DFT results

InGaZnO4 (R3m) with Sb on 25% of the Zn sites (3.1×10²¹ cm⁻³), crystal with Ga and Zn in separate layers, periodic array of neutral dopants, at the undoped r2SCAN lattice, site symmetry m, no spin-orbit coupling by r2SCAN (remark: not checked against measurements) -> calculated band gap of the pristine host 1.748 eV
InGaZnO4 (R3m) with Zr on 11.1% of the Zn sites (1.4×10²¹ cm⁻³), crystal with Ga and Zn in separate layers, periodic array of neutral dopants, at the undoped r2SCAN lattice, no spin-orbit coupling by r2SCAN (remark: not checked against measurements) -> calculated band gap of the pristine host 1.749 eV
InGaZnO4 (R3m) with Sn on 25% of the Zn sites (3.1×10²¹ cm⁻³), crystal with Ga and Zn in separate layers, periodic array of neutral dopants, at the undoped r2SCAN lattice, no spin-orbit coupling by HSE06 on r2SCAN geometries (remark: not checked against measurements) -> calculated band gap of the pristine host 2.996 eV, calculated lowest unoccupied minus highest occupied band energy in the doped supercell over the k-point set 1.081 eV